Calculated properties

orthorhombic perovskite LaTmO3(001) slab, top layer 2 O, then O, from the bulk band edges
functional: r2SCAN
remark: 4f levels left out
valence band maximum below the vacuum level: 5.66 eV